gaseous GaMe(NHtBu), name: (tert-butylamido)(methyl)gallium by ωB97M-V//ωB97X-D3(BJ) -> r.m.s. radius of the orbital that loses an electron on vertical ionisation 1.8 Å
gaseous Si(iPr)F2, name: difluoro(isopropyl)silicon by ωB97M-V//ωB97X-D3(BJ) -> r.m.s. radius of the orbital that loses an electron on vertical ionisation 1.7 Å